fluorinated anatase TiO2(101), with 5.2 terminal F and 5.2 bridging F per nm², recoil ejection of O from the surface, O atom 1.99 Å below the topmost atom, with 3 O-Ti bonds to the surface, recoil along the outward surface normal, 1.16 nm² cell, 0 K by r2SCAN molecular dynamics (remark: not checked against measurements) -> outward kinetic energy of escaped oxygen (estimated, 11.64 eV recoil) 0.15 eV, outward kinetic energy of escaped oxygen (estimated, 12.28 eV recoil) 1.09 eV